Calculations on AlSn2TaO6 in R3 with a calculation of effective masses (r²SCAN on HSE06's structure, without spin-orbit coupling) yield an abs(Ev↑ − Ev↓) of 0.00 eV.

With a calculation of effective masses (r²SCAN on HSE06's structure, without spin-orbit coupling), we obtain for Cu3NbSe2S2 in Cmm2 an abs(Ev↑ − Ev↓) of 0.00 eV and an average effective mass of the heavier carrier (r2SCAN) of 1.20 mₑ.

Calculations on wurtzite-stannite Cu2CdSiS4 with a calculation of effective masses (r²SCAN on HSE06's structure, without spin-orbit coupling) yield an abs(Ev↑ − Ev↓) of 0.00 eV and an average effective mass of the heavier carrier (r2SCAN) of 1.24 mₑ.

Calculations on chalcopyrite CuGaS2 with a calculation of effective masses (r²SCAN on HSE06+D3's structure, without spin-orbit coupling) yield an abs(Ev↑ − Ev↓) of 0.00 eV.

Calculations on ScTeI in P2_1/m with r²SCAN+D4 yield an abs(Ev↑ − Ev↓) of 0.00 eV.

With a calculation of effective masses (r²SCAN on HSE06's structure, without spin-orbit coupling), we obtain for Cs2MgSnH6 in Fm-3m an abs(Ev↑ − Ev↓) of 0.00 eV and an average effective mass of the heavier carrier (r2SCAN) of 0.46 mₑ.

With a calculation of effective masses (r²SCAN on HSE06's structure, without spin-orbit coupling), we obtain for CsZnBO3 in P2_13 an abs(Ev↑ − Ev↓) of 0.00 eV.

Calculations on In4GeSiS4 in P3m1 with a calculation of effective masses (r²SCAN on HSE06's structure, without spin-orbit coupling) yield an abs(Ev↑ − Ev↓) of 0.00 eV and an average effective mass of the heavier carrier (r2SCAN) of 0.57 mₑ.